Simulation summary

Within r²SCAN, SrYGe$_{3}$ [Cmcm] is found to have an interband ε2 (3 eV) of 16 and an interband ε2 (5 eV) of 7.8.

Mg2Pd4GaSn [R-3m] was studied in r²SCAN, where its interband ε2 (3 eV) equals 6.2 and its interband ε2 (5 eV) equals 6.5.

Y$_{3}$NiRu [Pmmn] was studied in r²SCAN, where its interband ε2 (0.5 eV) equals 43, its interband ε2 (0.75 eV) equals 38, its interband ε2 (1 eV) equals 36, its interband ε2 (1.25 eV) equals 31, its interband ε2 (1.5 eV) equals 27 and its interband ε2 (2 eV) equals 21.

In$_{5}$Pb$_{3}$ [P4/mmm] was studied in r²SCAN, where its interband ε2 (0.5 eV) equals 117, its interband ε2 (0.75 eV) equals 80, its interband ε2 (1 eV) equals 52, its interband ε2 (1.25 eV) equals 33, its interband ε2 (1.5 eV) equals 27 and its interband ε2 (2 eV) equals 20.